Task: estimate the DD-PBE0 on HSE06 geometries result for a substitutional Ru impurity at the Si site (RuSi) in 4H-SiC (space group P63mc) (4H polytype, charge -1, spin 1/2, on the hexagonal site of Si, about Cs symmetry, nucleus: Si with 4 C at 1.87 to 1.90 Å, 3.09 Å from the atom with the most spin, mean of 2 alike).
Answer: Voronoi spin population of the atom 0.009 electrons

Task: estimate the HSE06 result for a substitutional Al impurity at the Hf site paired with a substitutional W impurity at the Hf site (AlHf–WHf) in m-HfO2 (charge -1, spin 1, about C1 symmetry, nucleus: Hf with 7 O at 2.03 to 2.26 Å, 3.57 Å from the atom with the most spin).
Answer: Voronoi spin population of the atom 0.003 electrons and d-projected spin magnetization within the atom's PAW sphere 0.002 electrons